Calculated properties

| Compound | Space group | System | lab value | Functional | Remark | Result |
|---|---|---|---|---|---|---|
| ScBi2FeO6 | R3 | - | - | PBE0 | - | largest atomic spin magnetic moment 4.197 μB |
| Li3Fe3TeO8 | R-3m | - | - | PBEsol | - | largest atomic spin magnetic moment 3.743 μB |
| Sb2Fe2Ga2O9 | Pbam | - | - | PBE+U | - | largest atomic spin magnetic moment 4.300 μB |
| FeOCl | P2/c, no. 13 | - | - | LDA (VWN) | - | largest atomic spin magnetic moment 3.412 μB |
| corundum V2O3 | R-3c, no. 167 | +3% shear strain between [0001] and [1-100] | unstrained V2O3 (R-3c): ordered moment 1.2 μB (for V) | PBEsol | - | largest atomic spin magnetic moment 1.016 μB; energy difference ΔE with respect to the unstrained lattice 4.375 meV per atom; shearing stress 4.934 GPa |
| Ba3CaMn4O12 | P-3m1 | - | - | rSCAN | not the ground state | largest atomic spin magnetic moment 2.707 μB |
| In2AuCo | Cmmm, no. 65 | +3% biaxial strain in the (100) plane, other dimensions held | - | PBE | doubtful | largest atomic spin magnetic moment 1.448 μB |
| Li4MnCo3O8 | R-3m | - | - | HSE06 | - | largest atomic spin magnetic moment 1.962 μB |
| MnCoCaO4 | Pnma, no. 62 | - | - | PBE+U | - | largest atomic spin magnetic moment 3.810 μB |
| AlCo2Mo | P4/mmm, no. 123 | - | - | PW91 | doubtful | largest atomic spin magnetic moment 0.177 μB |
| MnMg6LiO8 | P4/mmm, no. 123 | - | - | r2SCAN | - | largest atomic spin magnetic moment 3.810 μB |
| TaFeLaKO6 | P4mm, no. 99 | - | - | HSE06 | not the ground state | largest atomic spin magnetic moment 4.026 μB |
| olivine-type MnCaGeO4 | - | - | - | r2SCAN | - | largest atomic spin magnetic moment 4.560 μB |
| beta-V2BaP4O14 | - | - | - | PBE+U | - | largest atomic spin magnetic moment 1.890 μB |
| V5K2Rb2O12 | P-3m1, no. 164 | - | - | PBE+U | - | largest atomic spin magnetic moment 2.370 μB |
| cubic FeBaO3 | Pm-3m, no. 221 | spins ferromagnetic | - | HSE06 | - | largest atomic spin magnetic moment 3.738 μB |
| La3Cr5TiO14 | P321 | - | - | r2SCAN | - | largest atomic spin magnetic moment 2.850 μB |
| Cr2YLaO6 | R3, no. 146 | +2% uniaxial strain along [0001] | - | revPBE | - | largest atomic spin magnetic moment 2.547 μB |
| FeAgO2 | Cmcm, no. 63 | - | - | HSE03 | - | largest atomic spin magnetic moment 4.039 μB |
| ZnGdPO | R-3m, no. 166 | +0.5% uniaxial strain along [1-100] | - | PBE | - | largest atomic spin magnetic moment 6.876 μB |
| Ti2EuBaO6 | P4/mmm, no. 123 | - | - | revTPSS | - | largest atomic spin magnetic moment 6.314 μB |
| Cr3KO8 | C2/m, no. 12 | - | - | PBEsol | - | largest atomic spin magnetic moment 2.397 μB |
| WV3Hf9As | P63/mmc, no. 194 | - | - | PBE | - | largest atomic spin magnetic moment 0.000 μB |
| HfNiAgO4 | Imma, no. 74 | - | - | PBE+U | - | largest atomic spin magnetic moment 1.690 μB |
| ordered Cs0.5Rb0.5CrF4 | Pmmn, no. 59 | - | - | PBE+U | - | largest atomic spin magnetic moment 2.900 μB |
| VSe2 | - | sheet, +1% biaxial strain in its plane | - | rSCAN | - | largest atomic spin magnetic moment 1.103 μB; energy difference ΔE with respect to the unstrained lattice 2.044 meV per atom; mean in-plane stress (σxx + σyy)/2 (negative in compression) 1.149 N/m |
| Ta2Ni4O9 | P-3c1, no. 165 | - | - | r2SCAN | - | largest atomic spin magnetic moment 1.670 μB |
| K2NiF4-type MnSr2O4 | - | - | ordered moment 2.42 μB (K2NiF4 type, for Mn, along c, neutron diffraction) | PBEsol | - | largest atomic spin magnetic moment 2.592 μB |
| Gd2Pt3Ga10 | P4/mbm | - | - | PBE+U | - | largest atomic spin magnetic moment 6.940 μB |
| Mn2Ca3O7 | Cmcm, no. 63 | -3.6% biaxial strain in the (001) plane | - | r2SCAN | - | largest atomic spin magnetic moment 2.480 μB |
| MoRb4S4 | P-43m, no. 215 | - | - | LDA | - | largest atomic spin magnetic moment 1.300 μB |
| MnS | Fm-3m, no. 225 | - | MnS (α, Fm-3m): ordered moment 5 μB (for Mn, low temperature, neutron diffraction) | HSE06 | - | largest atomic spin magnetic moment 4.185 μB |